Calculated properties

## AgAl₅Se₈ (F4̄3m), -4.5% equibiaxial strain in (001)
WC results
electron band mass: 0.15 m_0

## L12 Pd₃Au, +2% equibiaxial strain in (110)
EAM (force field) results
E_strain: 8.270 meV atom⁻¹
average in-plane stress (tensile positive): 4.269 GPa

## PbZnSTe (P4/mmm), under 1.5 GPa
optB88-vdW results
volume per atom: 26.3 Å³/atom

## Pd₅AlI₂, nanosheet, -0.75% in-plane uniaxial strain perpendicular to the shortest lattice vector
DFT (PBE) results
vacuum work function: 4.30 eV

## Cr₃InN₄ (Pm3̄m)
DFT (PBE) results
remark: not the ground state; without LO-TO splitting
highest-frequency Γ mode without LO–TO splitting: 637 cm^-1

## CaNi₂O₄ (I4₁/a), +2.4% equibiaxial strain in (001)
DFT (PBEsol) results
strain along the (001) plane normal: -1.320 %

## Li₄CTe₆O (P6̄2m)
MACE-MPA-0 (machine-learned potential) results
minimum optical phonon frequency ω_min at the Γ point (imaginary modes negative): -124.0 cm^-1

## TaNbMo₃ (Cm), under uniaxial strain of -1% in the [010] direction
DFT (PBEsol) results
computed band gap E_g: 0.00 eV

## GeSb2Se2Te2 (Imm2)
PET-OMat-S (machine-learned potential) results
volume per atom: 30.5 Å³/atom

## HfTi₃N₄ (P4/mmm), -1% equibiaxial strain in (001)
DFT (PBE) results
strain along the (001) plane normal: 0.448 %

## Al₅P₄As (I4̄), under uniaxial strain of -1.2% in the [001] direction
PBE+D3(BJ) results
volume per atom: 20.6 Å³/atom

## Sc₂GaAlO₆ (P6̄m2), +0.75% equibiaxial strain in (101̄0)
DFT (PBEsol) results
cell parameter along the c axis: 11.71 Å
theoretical density: 4.362 g/cc
average nearest-neighbor distance: 1.944 Å
shortest center-to-vertex distance in the Al coordination polyhedron: 1.867 Å
longest Al bond length in the first coordination shell: 1.883 Å
strain along the (101̄0) plane normal: -0.697 %

## Pt₃CoGeSi₃ (Pm), under 5 GPa
vdW-DF results
computed band gap E_g: 0.00 eV

## IrNiSi (F4̄3m), lattice parameters set to CoNiSi values
DFT-LDA results
net magnetization: 0.00 μB/atom

## tungsten triselenide (P4/ncc)
r²SCAN+D3(BJ) results
electron band mass: 0.37 m_0

## Fe₃Co₄PtPd₄ (Pmm2), lattice parameters set to Fe₃Co₄PtNi₄ values
DFT-LDA results
net magnetization: 1.23 μB/atom

## YInSiMoS₈ (I4̄m2)
DFT-LDA results
remark: doubtful
N(E) within ~0.4 eV of E_F: 0.307 states/eV per atom

## RbYCr₂O₆ (P4/mmm), under uniaxial strain of -3.6% in the [100] direction
r2SCAN meta-GGA results
net magnetization: 0.40 μB/atom

## ruthenium diselenide (Pnnm), under uniaxial strain of -1.6% in the [010] direction
DFT (PBEsol) results
remark: doubtful
average ε_∞: 19.31
polarization-averaged long-wavelength refractive index: 4.394

## Sn₂Si₅Ge₇ (Imm2), Imm2 atomic arrangement with 29% mixed pairs
B3LYP results
remark: doubtful: the step to a band edge, which was taken from another method's bands, may not hold here
computed E_g^dir: 1.147 eV

## L10 CoPt (P4/mmm)
PET-OMat-S (machine-learned potential) results
relative energy E_rel vs. the CsCl-type polymorph: -165.1 meV atom⁻¹

## ZnCu₂O₃ (P4/nmm)
rev-vdW-DF2 results
volume per atom: 12.5 Å³/atom

## GaAl₃O₆ (R3̄), under uniaxial strain of +1% in the [112̄0] direction
DFT (PBE) results
remark: doubtful
directionally averaged hole effective mass (harmonic mean): 1.937 m_0

## lithium niobate (C2/m), +2% equibiaxial strain in (001)
HSE06@PBE results
computed E_g^dir: 5.591 eV
expt.: unstrained LiNbO3 (R3c): smallest direct gap 4.0 eV (single crystal, 298 K, direct transition)